crystal	space group	case	method	remark	substitution energy [eV]
trigonal barium disilicide	P3̄m1	Ta_Ba center, 1 in 9	vdW-DF2	-	3.0
diplatinum silicide (Pt₂Si)	P31m	Ta_Pt center (11-fold site), 1 in 18	DFT-HSE06	doubtful: it includes the strain energy of another functional's geometry	0.8